Simulation summary

PBE+D3(BJ) run on InGa3TeSe3 (space group P3m1, no. 156) finished: unit-cell edge length a = 3.915 Å, c-axis length = 16.33 Å, ρ_calc = 5.276 g/cm^3, average nearest-neighbour interatomic distance = 2.555 Å, d_min(Se–first shell) = 2.517 Å, largest Se–ligand distance in the first coordination shell = 2.635 Å
RPBE run on TlLiTi4O8 (space group F-43m, no. 216) finished: mean density of states in a window of roughly ±0.4 eV centred on E_F = 0.388 states/eV per atom, spin polarization near the Fermi level = 21.10 %, maximum local spin moment = 0.212 μB